{"formula": "AgHgVO4", "sg": "Fdd2", "case": "gap: HSE06, wavelength: 355, thickness: 500", "xc": "r2SCAN with independent particles and HSE06's gap, at long wavelengths", "long-wavelength refractive index (IPA)": 2.22, "Δn(ω→0) in the IPA": 0.110}
{"formula": "Na4Ga3Ge3O12(OH)", "sg": "R3c", "case": "gap: HSE06, wavelength: 589, thickness: 500", "xc": "r2SCAN with independent particles and HSE06's gap, at long wavelengths", "long-wavelength refractive index (IPA)": 1.57, "Δn(ω→0) in the IPA": 0.001}
{"formula": "ZB gallium(III) arsenide", "case": "gap: G0W0, wavelength: 589, thickness: 500", "xc": "r2SCAN with independent particles and G0W0's gap, at long wavelengths", "long-wavelength refractive index (IPA)": 3.22, "Δn(ω→0) in the IPA": 0.000, "lab value": "refractive index 3.3 (298 K)"}
{"formula": "Ga32As8P23N", "sg": "P-42m", "case": "gap: HSE06, wavelength: 589, thickness: 500", "xc": "r2SCAN with independent particles and HSE06's gap, at long wavelengths", "long-wavelength refractive index (IPA)": 3.03, "Δn(ω→0) in the IPA": 0.003}
{"formula": "Sr6Ce2O9", "sg": "Cmcm", "case": "gap: HSE06, wavelength: 589, thickness: 500", "xc": "r2SCAN with independent particles and HSE06's gap, at long wavelengths", "long-wavelength refractive index (IPA)": 1.85, "Δn(ω→0) in the IPA": 0.020}
{"formula": "gallium(II) telluride", "sg": "R3m", "case": "gap: HSE06, wavelength: 589, thickness: 500", "xc": "r2SCAN with independent particles and HSE06's gap, at long wavelengths", "long-wavelength refractive index (IPA)": 2.89, "Δn(ω→0) in the IPA": 0.178}
{"formula": "Ruddlesden-Popper distrontium titanate", "case": "gap: HSE06, wavelength: 589, thickness: 500", "xc": "r2SCAN with independent particles and HSE06's gap, at long wavelengths", "long-wavelength refractive index (IPA)": 2.05, "Δn(ω→0) in the IPA": 0.031}
{"formula": "Na2Zn11S12", "sg": "P-4m2", "case": "gap: HSE06, wavelength: 589, thickness: 500", "xc": "r2SCAN+rVV10 with independent particles and HSE06's gap, at long wavelengths", "long-wavelength refractive index (IPA)": 2.26, "Δn(ω→0) in the IPA": 0.001}